Within r²SCAN+rVV10, ThMn4P2 (space group P42/mnm) is found to have a cell volume per atom of 15.3 A^3/atom. Within r²SCAN, Li3ScO3 (space group Pm-3m) is found to have a ρ of 2.61 g/cm3, a ΔE vs. competing phases of 84 meV per atom and an energy of cohesion of 5.09 eV per atom.